Calculated properties

Within r²SCAN ΔSCF on r²SCAN+rVV10 geometries, an F atom (bonded to Mo, and to Mo of the surface; F-Mo 1.96 Å, F-surface Mo 2.23 Å; one of 2 alike) of intact adsorbed MoF6 on pristine Mo(110) (surface coverage 0.89 nm⁻²) (remark: its lab check passed, but had no case like this; at best metastable, as a reacted form is lower) is found to have a core-level F 1s binding energy (from the Fermi level, calibrated to one measured line) of 684.96 eV.
Within r²SCAN+rVV10, a surface Ru atom (bonded to 9 Ru, and to N of the adsorbate; 0.1 Å above the adsorbate-free surface's top heavy atom; one of 4 alike) beside reacted Sn(NMe2)4 (split into C6H18N3Sn (on Ru) and C2H6N (on Ru)) on bare Ru(0001) (coverage 0.99 per nm²) (remark: other products may be lower) is found to have a shortest bond length Ru-Ru of 2.60 Å, a longest bond length Ru-Ru of 2.87 Å and a bond length Ru-N (to the adsorbate) of 2.24 Å.
the Na + Rb system (two neutral atoms in free space) (μ < 0 if Rb is δ−, lowest-energy electronic solution found) was studied in scalar-relativistic r²SCAN, where its dipole moment (0.5 Å apart) equals 3.30 D, its dipole moment (0.6 Å apart) equals 1.65 D, its dipole moment (0.7 Å apart) equals 2.30 D, its dipole moment (0.8 Å apart) equals 2.21 D, its dipole moment (0.9 Å apart) equals 2.71 D and its dipole moment (1 Å apart) equals 2.60 D.
Within DFT-r2SCAN, a Zn atom (bonded to 4 O; 3.25 Å from the defect) at interstitial H (charge -1; as H on metal; nearest metals Zn at 1.7 Å, In at 1.9 Å, Zn at 2.6 Å, Zn at 2.8 Å and Zn at 3.2 Å) in amorphous indium zinc oxide with an atomic In:Zn ratio of 1:3 (remark: such values missed their lab check; a learned potential made the glass; usually not the lowest form at this charge) is found to have a quadrupole coupling C_Q of ⁶⁷Zn of -18.3 MHz and a field-gradient asymmetry η of 0.67.
The etch step (*O)3SiF + HCl(g) → (*O)2SiClF + *OH (HCl breaking the Si-O back bond) on amorphous SiO2 surface with 1.4 free OH/nm² (Si center, neighbors before reaction F (1.58 Å), O (1.62 Å), O (1.64 Å) and O (1.66 Å), scission of the 1.66 Å bond, 1.45 nm² cell) was studied in r²SCAN+rVV10 (remark: one patch of a glass that a learned potential made; one site of one small amorphous model; the surface is metastable, as it has a lower form), where its length of the new Si-Cl bond in the product equals 2.04 Å and its length of the new O-H bond in the product equals 0.96 Å.
ZrB2 (P6/mmm, No. 191) (AlB2-type crystal, [0001] shear loading on (11-20), cell otherwise free to relax) was studied in DFT-r2SCAN (remark: past the first instability in r2SCAN), where its strain energy (at 24.5% shear strain) equals 431.3 meV/atom, its strain energy (at 28% shear strain) equals 539.2 meV/atom, its strain energy (at 31.5% shear strain) equals 648.1 meV/atom and its strain energy (at 35% shear strain) equals 755.9 meV/atom.
Within rev-vdW-DF2, Al(Me-amd) adsorbed on Al/Rh-terminated RhAl(110) (Me-amd: N,N'-dimethylacetamidinate) is found to have a shortest bond from adsorbate Al to surface Rh of 2.48 Å, a shortest bond from adsorbate Al to surface Al of 2.93 Å, a Al-N bond length within the adsorbate of 1.93 Å, a longest C-N bond length within the adsorbate of 1.45 Å, a Al-C bond length within the adsorbate of 2.36 Å and a C-C bond length within the adsorbate of 1.50 Å.
Within RPBE on rescaled rev-vdW-DF2 geometries, O substituting for one W atom in the first layer of the W(100) surface (O displaced from the lattice site after relaxation) (remark: the same calculation in rev-vdW-DF2 missed its lab check on pure metals; metastable, as the impurity lies lower away from the site) is found to have a substitution energy (O taken from gaseous H2O minus H2, W returned to solid W) of -0.46 eV and a segregation energy (from the like site 4.6 Å deep, negative if this site is favored) of -4.25 eV.
Within r²SCAN-D4//ωB97X-D3(BJ), gaseous B(CF3)3 (name: tris(trifluoromethyl)borane) (remark: not checked against measurements) is found to have a vertical electron affinity of 2.22 eV, an adiabatic electron affinity of 2.82 eV and an anion vertical detachment energy of 3.24 eV.
Within PBEsol (partly with r²SCAN force constants) + T-matrix and Boltzmann transport, a Ti substitutional on Zn in ZnInGaO4 (R3m, No. 160) (ordered cell, q = +2, no phonon-electron scattering, n_def = 1e20 cm⁻³, isotropic average) (remark: the same calculation in r2SCAN missed its lab check on dopants that give free carriers; the defect's scattering is probably a little low; the real, disordered material conducts heat much less well) is found to have a lattice thermal conductivity at 300 K (free paths limited by boundaries to 20 nm) of 4.84 W/(m K), a lattice thermal conductivity at 300 K (free paths limited by boundaries to 100 nm) of 8.32 W/(m K) and a lattice thermal conductivity at 300 K (free paths limited by boundaries to 1000 nm) of 14.1 W/(m K).
wurtzite Zn0.67Mg0.33O alloyed with Ca at 8.33% of the cation sites (zero pressure, one Zn28Mg16Ca4O48 SQS, single-domain state) was studied in DFT (LDA) (remark: not checked against measurements), where its piezoelectric constant e33 equals 1.65 C/m², its piezoelectric constant e31 equals -0.65 C/m², its piezoelectric constant e15 equals -0.48 C/m² and its piezoelectric constant e31,f of a clamped film equals -1.72 C/m².
F on O's site in amorphous In-Ga-Zn oxide (In:Ga:Zn = 1:3:2) (charge -1, as a fluoride ion, with two electrons trapped near it, with F bonded to Zn at 2.00 Å, Ga at 2.05 Å) was studied in DFT-r2SCAN (remark: a learned potential made the glass; the ion has left its site, so it's more like an interstitial near a neutral vacancy), where its highest harmonic wavenumber of the defect's atoms, with the host held equals 389 cm-1 and its Bader charge of that F equals -0.81 e.
Within RPBE//rev-vdW-DF2, SiF2 on the Si/Ti-terminated C54 TiSi2(131) surface (a < b < c setting) (remark: the same calculation in rev-vdW-DF2 missed its lab check) is found to have an adsorption energy (negative if bound) of -1.97 eV and a formation energy (against HF(g), SiH4(g) and H2(g)) of -2.86 eV.
The band of the symmetric C-H stretch of CH2 bonded to C and N (the lower in wavenumber of 2 such; one mode per cell) at the reacting site after the step O-H* + Hf(NEtMe)4 → O-Hf(NEtMe)3* + HNEtMe on 2×1-reconstructed (100) face of silicon with each row consisting of identically oriented OH–Si–Si–H dimers (1.2 nm² surface cell) was studied in rev-vdW-DF2 (remark: not checked against measurements; the product may have lower forms), where its infrared intensity (per cell, field normal to the surface) equals 10 km/mol.
A Mo substitutional on Hf in HfO2 (Pca21, No. 29) was studied in DFT-r2SCAN, where its Bader charge of the Mo atom (defect charge -4) equals 0.85 e.
An O atom (bonded to 3 In and 1 Zn; 2.97 Å from the defect) at an O vacancy holding one H (charge +1; as H on metal; the missing O was bonded to 2 In and 1 Ga; nearest metals Ga at 1.7 Å, In at 2.2 Å, In at 2.3 Å, Zn at 2.7 Å and Zn at 3.5 Å) in amorphous oxide with a metal composition of In:Ga:Zn = 4:2:3 was studied in HSE06 on r²SCAN geometries (remark: such values missed their lab check; a learned potential made the glass), where its quadrupole coupling C_Q of ¹⁷O equals -2.54 MHz.